Computed values

bare Al(111) surface, reaction RuO4 → RuO3* + O* (dissociative adsorption), 1.10 nm² simulation cell; rev-vdW-DF2//r2SCAN+rVV10 (remark: not checked against measurements; other bonds change too); reaction energy relative to the separated reactants: -10.23 eV
clean NiAl(110), W atom (bonded to 6 F, and to Ni of the surface) of intact adsorbed WF6, adsorption density 1.08 nm⁻²; r2SCAN on r2SCAN+rVV10 geometries (remark: partly dissociated, with a bond stretched by over 18%; may be in another magnetic state; at best metastable, as a reacted form is lower); ground-state QTAIM charge of W: 2.46 e; final-state partial charge on W from Bader analysis, including the charge of the core hole: 2.08 e; ΔN_Bader of the adsorbate (core-hole state minus ground state, overestimates charge transfer): 1.21
GaOF⁺ → F⁺ + GaO in the gas phase; ωB97M-V//ωB97X-D3(BJ) (remark: not checked against measurements); ΔE_diss(0 K): 11.52 eV
amorphous HfO2 surface bearing 6.7 OH groups per nm², reaction [C4H10O3Si]H* + HfCp(NMe2)3 → [C4H10O3Si]Hf(C5H5)(NMe2)2* + HNMe2 (HfCp(NMe2)3 = (cyclopentadienyl)tris(dimethylamido)hafnium) at a full inhibitor layer of butyltrihydroxysilane (bound by Si(nBu)(OH)3 + OH* → SiC4H11O3* + H2O; 4.2 per nm²), less one molecule per cell,, 1.19 nm² periodic slab model; r2SCAN+rVV10 (remark: not checked against measurements; an unconfirmed saddle; one patch of a glass that a learned potential made; the reference layer relaxed to a lower form); TS energy relative to separated reactants: -0.75 eV; ΔE‡ (from the adsorbed state): 0.18 eV
MoO2Cl2* + H* -> MoO2Cl* + HCl* step on the Si-terminated Mo5Si3(110) slab; harmonic transition-state theory on r2SCAN+rVV10//rev-vdW-DF2 (remark: the same calculation in rev-vdW-DF2 missed its lab check on barriers); log10 k_fwd (s⁻¹ per site, unit coverages) at 200 °C: -2.1; log10 k_fwd (s⁻¹ per site, unit coverages) at 300 °C: 1.0; log10 k_fwd (s⁻¹ per site, unit coverages) at 400 °C: 3.1; log10 of the reverse rate constant in s⁻¹ at 300 °C, per site at unit coverages: 10.0
Sn_Hf in free-standing monolayer 1T-HfSe2; r2SCAN+rVV10 (remark: a lower bound, as the guest's own compounds aren't counted; not checked against measurements); zero-charge defect formation energy, hafnium-rich growth conditions, α phase of tin as reference: 3.76 eV; zero-charge defect formation energy, selenium-rich growth conditions, α phase of tin as reference: -0.65 eV
the aqueous reaction Cl2 + Ge(OH)2(GeH3)2 → GeH3Cl + GeCl(OH)2(GeH3), undissociated molecules at 1 mol/L in pure water, no explicit solvent; ωB97M-V/C-PCM//B3LYP-D4 (remark: checked against only a few measurements); ΔG at 25 °C: -313.2 kJ mol⁻¹
the gas-phase reaction CH3CH2NHCH3 → CH3CH2NH + CH3; r2SCAN+rVV10//PBE0-D3(BJ) (remark: not checked against measurements); molar enthalpy of reaction at 298 K: 305.5 kJ mol⁻¹